First-principles data

## pristine (111) facet of Cu, ordered monolayer of the phosphonic acid C10H6F17O3P (R-PO(OH)2 → RPO3H* + ½ H2, R = 1H,1H,2H,2H-perfluorodecyl), 3.04 molecules/nm², 1 per cell
rev-vdW-DF2 results
remark: this kind of calculation missed its lab check; such changes were mostly too negative
change in work function on coating: 0.15 eV

## bare m-HfO$_2$($\bar{1}$11) surface, ordered monolayer of the phosphonic acid C12H11O3P (R-PO(OH)2 → RPO3H* + H*, R = biphenyl-4-yl, H* on a surface anion), 4.58 molecules/nm², 2 per cell
optB88-vdW on rev-vdW-DF2 geometries results
remark: this kind of calculation missed its lab check; such changes were mostly too negative; a proton has passed between the heads, so the equation gives their average form
change in work function on coating (the step in the vacuum level, with no band bending): -1.60 eV

## bare anatase TiO$_2$(101) slab, ordered monolayer of the carboxylic acid C12H24O2 (R-COOH → RCOO* + H*, R = undecyl, H* on a surface anion), 3.45 molecules/nm², 2 per cell
BEEF-vdW on rev-vdW-DF2 geometries results
remark: this kind of calculation missed its lab check; such changes were mostly too negative
change in work function on coating (the step in the vacuum level, with no band bending): -0.98 eV

## pristine (110) facet of Mo, ordered monolayer of the phosphonic acid C8H19O3P (R-PO(OH)2 → RPO3H* + ½ H2, R = octyl), 4.09 molecules/nm², 2 per cell
optB88-vdW on rev-vdW-DF2 geometries results
remark: this kind of calculation missed its lab check; such changes were mostly too negative; noisy by about 0.05 eV
change in work function on coating: -2.39 eV

## bare (0001) surface of α-Al$_2$O$_3$, ordered monolayer of the amine C4H11N (R-NH2 → RNH2*, R = butyl), 5.11 molecules/nm², 1 per cell
r²SCAN+rVV10 on rev-vdW-DF2 geometries results
remark: this kind of calculation missed its lab check; such changes were mostly too negative
change in work function on coating (the step in the vacuum level, with no band bending): -3.73 eV

## adsorbate-free TiN(100), ordered monolayer of the carboxylic acid C13H26O2 (R-COOH → RCOO* + ½ H2, R = dodecyl), 3.74 molecules/nm², 1 per cell
r²SCAN+rVV10 on rev-vdW-DF2 geometries results
remark: this kind of calculation missed its lab check; such changes were mostly too negative
change in work function on coating: 0.26 eV

## pristine (110) facet of W, ordered monolayer of the thiol C10H5F17S (R-SH → RS* + ½ H2, R = 1H,1H,2H,2H-perfluorodecyl), 3.54 molecules/nm², 1 per cell
optB88-vdW on rev-vdW-DF2 geometries results
remark: this kind of calculation missed its lab check; such changes were mostly too negative; noisy by about 0.05 eV
change in work function on coating: -0.01 eV

## pristine (0001) facet of Ru, ordered monolayer of the phosphonic acid C10H6F17O3P (R-PO(OH)2 → RPO3* + H2, R = 1H,1H,2H,2H-perfluorodecyl), 2.27 molecules/nm², 1 per cell
BEEF-vdW on rev-vdW-DF2 geometries results
remark: this kind of calculation missed its lab check; such changes were mostly too negative
change in work function on coating: 0.43 eV